DFT results

With dielectric-dependent r2SCAN hybrid on r2SCAN geometries, we obtain for P dopant on the Si sublattice at the C core of the 30° Shockley partial on the basal plane in SiC (P6_3mc) (4H polytype, Burgers vector 1/3⟨1-100⟩, line along ⟨11-20⟩, glide plane (0001), core structure: glide set, with its core atoms paired along the line, one defect per 12.3 Å of line) (remark: the same calculation in r2SCAN missed its lab check in Si) a defect–dislocation interaction energy at defect charge q = +1, with attraction counted as positive of 0.31 eV. With r2SCAN with semicore states, we obtain for a Ga atom (bonded to 4 O at 1.84 to 1.86 Å) in amorphous In-Ga-Zn oxide (In:Ga:Zn = 2:1:1) (defect-free, quenched sample 3) (remark: such values missed their lab check; a learned potential made the glass) a nuclear quadrupole coupling constant C_Q of ⁷¹Ga of -10.6 MHz.